* thermal ALD cycle Ir(acac)(CO)2 / purge / SiH4 / purge for Ir on Ir(211), doses: 10 Pa for 2 s then 100 Pa for 10 s, with 5 s purges, acac: acetylacetonate: a mean-field microkinetic model on RPBE//rev-vdW-DF2 (worse than guessing on published processes) (remark: this model missed its lab check; every site acts as a step edge in the model; the precursor already loosens a ligand as it lands; the model has no sink for the precursor's carbon, so any that stays limits growth; no growth of Ir, with solid Ir3Si4 favoured; that may be false, as this functional puts deposition too far uphill) net Ir atom uptake per ALD cycle at 100 °C 0.00 atoms/nm², net Ir atom uptake per ALD cycle at 200 °C 0.00 atoms/nm², net Ir atom uptake per ALD cycle at 300 °C 0.00 atoms/nm², net Ir atom uptake per ALD cycle at 400 °C 0.00 atoms/nm²